Within transition-state theory on r2SCAN+rVV10, the reaction Hf(NEtMe)4 → Hf(NEtMe)3* + NEtMe* (Hf(NEtMe)4 = tetrakis(ethylmethylamido)hafnium) on clean TiN (100) facet (1.16 nm² slab cell, gas phase at 10 Pa) (remark: this method missed its lab check on sticking probabilities; crowded by its periodic images; with estimated vibrations) is found to have a log10 of the forward prefactor in s⁻¹ at 250 °C, with the adsorbed state as the initial state of 13.0 and a log10(k/s⁻¹) from the adsorbed state at 250 °C of -0.3.
Within transition-state theory on r2SCAN+rVV10, the reaction O-H* + Si(OH)(OtBu)3 → O-Si(OtBu)3* + H2O (Si(OH)(OtBu)3 = tris(tert-butoxy)(hydroxy)silane) on amorphous SiO2 with a methylated surface, used as a model of SiOCH, having 2.8 Si-CH3 and 1.4 OH per square nanometer (1.45 nm² slab cell, gas phase at 10 Pa) (remark: this method missed its lab check on sticking probabilities; one patch of a glass that a learned potential made; the slab may have a lower form; with estimated vibrations) is found to have a log10 of the forward prefactor in s⁻¹ at 250 °C, with the adsorbed state as the initial state of 11.8 and a log10(k/s⁻¹) from the adsorbed state at 250 °C of -3.8.
Within transition-state theory on r2SCAN+rVV10, the reaction Mo(NMe2)4 → C8H23MoN4* + H* (by C-H scission; Mo(NMe2)4 = tetrakis(dimethylamido)molybdenum) at a full inhibitor layer of aniline (bound by aniline → C6H6N* + ½ H2; 2.6 per nm²) on bare Mo(110) (1.54 nm² cell, gas at 10 Pa) (remark: not checked against measurements; an unconfirmed saddle; the inhibitors move aside, over an unknown barrier; with estimated vibrations) is found to have a log10 of the forward prefactor in s⁻¹ at 250 °C, with the adsorbed state as the initial state of 9.4 and a log10(k/s⁻¹) from the adsorbed state at 250 °C of -9.1.
Within transition-state theory on r2SCAN+rVV10, the reaction O-H* + MoO2Cl2 → O-MoO2Cl* + HCl at a full inhibitor layer of CF3C2H4SH (bound by CF3C2H4SH + OH* → C3H4SF3* + H2O; 2.7 per nm²) on a-Al2O3 (7.2 OH/nm²) (1.11 nm² slab cell, gas phase at 10 Pa) (remark: not checked against measurements; an unconfirmed saddle; one patch of a glass that a learned potential made; the slab has a lower form; with estimated vibrations) is found to have a log10 of the forward prefactor in s⁻¹ at 400 °C, with the adsorbed state as the initial state of 13.2 and a log10(k/s⁻¹) from the adsorbed state at 400 °C of 4.0.
Within transition-state theory on r2SCAN+rVV10, the reaction Ru(dmbd)(CO)3 → C9H9O3Ru* + H* (by C-H scission; Ru(dmbd)(CO)3 = tricarbonyl(2,3-dimethylbutadiene)ruthenium) at a full inhibitor layer of butanethiol (bound by BuSH → C4H9S* + ½ H2; 5.7 per nm²) on bare Ru(0001) surface (1.57 nm² slab cell, gas phase at 10 Pa) (remark: not checked against measurements; a structure isn't fully relaxed; from a constrained structure, not a true saddle; with estimated vibrations) is found to have a log10 of the forward prefactor in s⁻¹ at 250 °C, with the adsorbed state as the initial state of 11.7 and a log10(k/s⁻¹) from the adsorbed state at 250 °C of -53.8.
Within transition-state theory on r2SCAN+rVV10, the reaction [C3H4F3S]* + MoO2Cl2 → Cl* + [C3H4F3S]MoO2Cl at a full inhibitor layer of CF3C2H4SH (bound by CF3C2H4SH + NH2* → C3H4SF3* + NH3; 3.4 per nm²), less one molecule per cell, on amorphous Si3N4 surface with 4.3 NH2 nm⁻² and 4.3 NH nm⁻² (1.16 nm² slab cell, gas phase at 10 Pa) (remark: not checked against measurements; a higher saddle may lie on the way; a lower path may exist; an unconfirmed saddle; its edge-sharing tetrahedra may be unusually reactive; one patch of a glass that a learned potential made; the reference layer relaxed to a lower form; the slab has a lower form; with estimated vibrations) is found to have a log10 of the forward prefactor in s⁻¹ at 400 °C, with the adsorbed state as the initial state of 13.2 and a log10(k/s⁻¹) from the adsorbed state at 400 °C of 0.9.
The reaction [C8H20NSi]* + Hf(NMe2)4 → NMe2* + [C8H20NSi]Hf(NMe2)3* (Hf(NMe2)4 = tetrakis(dimethylamido)hafnium) at a full inhibitor layer of butyl(dimethylamino)dimethylsilane (bound by SiMe2(nBu)(NMe2) → SiC8H20N* + ½ H2; 1.3 per nm²) on bare Cu(111) (1.48 nm² cell, gas at 10 Pa) was studied in transition-state theory on r2SCAN+rVV10 (remark: not checked against measurements; from a constrained structure, not a true saddle; with estimated vibrations), where its log10 of the forward prefactor in s⁻¹ at 250 °C, with the adsorbed state as the initial state equals 9.9 and its log10(k/s⁻¹) from the adsorbed state at 250 °C equals -11.0.
The reaction [C4H9S]* + HfCl4 → Cl* + [C4H9S]HfCl3 at a full inhibitor layer of butanethiol (bound by BuSH + OH* → C4H9S* + H2O; 3.3 per nm²), less one molecule per cell, on a-HfO2 (6.7 OH/nm²) (1.19 nm² slab cell, gas phase at 10 Pa) was studied in transition-state theory on r2SCAN+rVV10 (remark: not checked against measurements; from a constrained structure, not a true saddle; one patch of a glass that a learned potential made; the constraint may raise the top; with estimated vibrations), where its log10 of the forward prefactor in s⁻¹ at 250 °C, with the adsorbed state as the initial state equals 13.1 and its log10(k/s⁻¹) from the adsorbed state at 250 °C equals 6.2.
The reaction [C5H7O2]* + MoO2Cl2 → Cl* + [C5H7O2]MoO2Cl* at a full inhibitor layer of acetylacetone (enol) (bound by Hacac → C5H7O2* + ½ H2; 2.7 per nm²) on bare W(110) surface (1.48 nm² slab cell, gas phase at 10 Pa) was studied in transition-state theory on r2SCAN+rVV10 (remark: not checked against measurements; an unconfirmed saddle; the top may be a constrained point on the way into the layer; with estimated vibrations), where its log10 of the forward prefactor in s⁻¹ at 400 °C, with the adsorbed state as the initial state equals 11.6 and its log10(k/s⁻¹) from the adsorbed state at 400 °C equals 4.7.
The reaction O-H* + HfCl4 → O-HfCl3* + HCl at a full inhibitor layer of acetylacetone (enol) (bound by Hacac + OH* → C5H7O2* + H2O; 2.8 per nm²), less one molecule per cell, on w-CoO(0001) with a bridging OH density of 5.7 × 10¹⁴ cm⁻² (Co native oxide model) (1.40 nm² slab cell, gas phase at 10 Pa) was studied in transition-state theory on r2SCAN+rVV10 (remark: not checked against measurements; from a constrained structure, not a true saddle; the products lie above the transition state; with estimated vibrations), where its log10 of the forward prefactor in s⁻¹ at 250 °C, with the adsorbed state as the initial state equals 13.1.